Calculated properties

Calculations on O6 Pa1 Rb2 Ta1 (space group P4mm) with DFT (r2SCAN) yield an electron effective mass for density of states calculations of 14 m₀, an effective density of states at the conduction band edge at 300 K of 1.3e+21 per cm³, an energy separation to the next conduction band of 0.08 eV, an effective mass (holes) of 2.8 m₀, a hole DOS effective mass of 5.5 m₀ and an effective density of states in the valence band at 300 K of 3.2e+20 per cm³.
Calculations on Ag3 Bi3 S8 Sn1 (space group R-3m) with DFT (r2SCAN) yield an electron effective mass for density of states calculations of 0.81 m₀, an effective density of states at the conduction band edge at 300 K of 1.8e+19 per cm³, an energy separation to the next conduction band of 0.28 eV, an effective mass (holes) of 0.37 m₀, a hole DOS effective mass of 1.2 m₀ and an effective density of states in the valence band at 300 K of 3.1e+19 per cm³.